First-principles data

Pb4As3 (R-3m); r²SCAN, from the Fermi surface; mean plasma frequency in r2SCAN 4.23 eV
SbTe2 (P-3m1); r²SCAN, from the Fermi surface; mean plasma frequency in r2SCAN 7.37 eV